First-principles data

| crystal | case | functional | remark | log10 of the uptake rate on Co(0001) over that on SiO2 (150 °C) | log10 of the uptake rate on Co(0001) over that on SiO2 (250 °C) | log10 of the uptake rate on Co(0001) over that on SiO2 (350 °C) |
|---|---|---|---|---|---|---|
| clean Co(0001) vs. amorphous SiO2 with 4.1 OH/nm² | initial uptake of bis(cyclopentadienyl)cobalt after the inhibitor acetylacetone (enol) (100 Pa; a layer with a one-molecule gap in each cell wherever it stays), precursor partial pressure 10 Pa | transition-state theory on optB88-vdW//r2SCAN+rVV10 (no better than guessing on published processes) | r2SCAN+rVV10 missed its lab check on sticking probabilities; first steps on ideal surfaces, not a film's selectivity; one patch of a glass that a learned potential made; the slab has a lower form; this approach missed its lab check on selectivity; uptake on Co(0001) may be too high | 7.1 | 5.6 | 4.4 |